Simulation summary

compound & space group & theory & remark & mixing energy relative to Zr$_{2}$GeSiO$_{8}$ and Pb$_{2}$GeSiO$_{8}$ in the I$\bar{4}$ structure [meV/atom] \\
\hline
GeO$_{8}$PbSiZr & I$\bar{4}$ & B3LYP & doubtful: it includes the strain energy of another functional's geometry & -5.383 \\